DFT results

| Formula | Space group | Case | Functional | Result |
|---|---|---|---|---|
| LuScC | R3 | - | r2SCAN | magnetization M 0.00 μB per atom |
| Sc2WO6 | P321 | - | HSE06 | E_form -3.05 eV/atom |
| NaSr4GdYAl(BO3)6 | P1 | - | r2SCAN | B_0 92 GPa |
| Ba24Mo8O47S | P1 | - | HSEsol | magnetization M 0.00 μB per atom |
| Zn3OsW4O16 | P2/c | - | r2SCAN+U | E_form -1.92 eV/atom |
| La4Au9Ga24(1 1 0) slab | C2/m | - | PBEsol | surface energy 0.84 J/m² |
| Ca2MgFe(CO3)4 | P-1 | - | r2SCAN+U | calculated band gap 3.25 eV |
| Hf11N15 | C2/m | - | r2SCAN | B_0 180 GPa |
| 2H-GeSi | - | - | HSE06 | magnetization M 0.00 μB per atom |
| zinc molybdate | I-4 | - | DD-r2SCANH with spin-orbit coupling | E_g^dir − E_g (DD-r2SCANH) 0.00 eV |
| Mn2Co2GeSi(1 0 1) slab | P2_1/m | - | RPBE | non-dissociative CO adsorption energy with the RPBE functional -1.89 eV |
| SrPtZn | Pnma | - | r2SCAN | elastic shear modulus 30 GPa; elastic modulus 79 GPa |
| Nb20Co3Pt6Al | P2/m | - | r2SCAN | elastic shear modulus 93 GPa; elastic modulus 244 GPa |
| MnSiAs2O6 | P-1 | compare: mixture | RPBE against the same mixture relaxed again | RPBE formation energy with respect to the mixture of competing phases 4 meV/atom |
| Zr3Ge2As | I-4m2 | - | r2SCAN | density ρ 7.07 g/cm^3; energy relative to the most stable decomposition products 36 meV/atom; cohesive energy 5.61 eV/atom; N(E_F) 0.53 per eV per atom |
| Ni3Sn-type LaAl3 | P63/mmc | (0001) surface | r2SCAN | surface energy 1.26 J/m² |
| NiHf(BO3)2 | R-3 | - | r2SCANh | calculated band gap 4.98 eV |
| GaAl2N3(3 0 -1) slab | Cc | - | r2SCAN | surface energy 2.33 J/m² |
| Al6Ge5(10-11) slab | R-3c | - | r2SCAN | surface energy 0.90 J/m² |
| ThRuGaH2 | P6_3/mmc | - | r2SCAN | B_0 125 GPa |
| LiMgAlP2 | P-4m2 | - | r2SCAN | E_form -0.70 eV/atom |
| Sn3(SO4)2(SeO4)4 | P-3 | - | r2SCAN+rVV10 | density ρ 4.22 g/cm^3; energy relative to the most stable decomposition products 39 meV/atom; cohesive energy 4.02 eV/atom |
| LiSi8As3 | P2_1/m | - | r2SCAN | B_0 51 GPa |
| Ga2SiO5 | C2/c | - | r2SCAN | E_form -2.31 eV/atom |